Calculated properties

crystal, symmetry, theory, average volume per atom [Å³/atom]
LiCuAl2S4, I-4, r²SCANh, 18.9
SnAlLiSiN4, "I-4, tetragonal", DFT-r2SCAN, 11.1
Ge3Te2O12, "P213, cubic", DFT-HSE06, 14.9
SnSr4Si, "R-3m, rhombohedral", DFT-HSE06, 39.9
Cu6La9Ca2RaN12, "Amm2, orthorhombic", DFT-r2SCAN, 17.5
ScLuAs2, "R-3m, rhombohedral", DFT-r2SCAN, 21.7
KNiO2, C2/m, r²SCAN+U, 17.2
LiGeSiN3, "Cc, monoclinic", r²SCAN+rVV10, 10.1
TaInSe2, "P-6m2, hexagonal", r²SCAN+rVV10, 23.4
Cu2La2Ge2NH, "P-4m2, tetragonal", DFT-r2SCAN, 17.8
VCrO2F6, "Cm, monoclinic", r²SCAN+rVV10, 13.4
PbFe7(SO4)8(OH)7·H2O, "P1, triclinic", r²SCAN+U+rVV10, 10.6